α-cristobalite SiO2(101) with 4.9 Q³ silanols/nm², C atom (in C2H7NSi; bonded to 3 H and N; one of 2 alike) of the adsorbed product of the step O-SiH(NMe2)2* + H → O-SiH(NMe2)* + HNMe2 (earlier: SiH(NMe2)3 binds at O-H and loses NMe2 as HNMe2), areal coverage of 0.61 per square nanometer by r2SCAN+rVV10 (remark: the product may have lower forms) -> minimum C–H bond length 1.09 angstrom, maximum C–H bond length 1.10 angstrom, bond length d(C-N) 1.47 angstrom, vertical distance above the highest heavy atom of the adsorbate-free surface 1.6 angstrom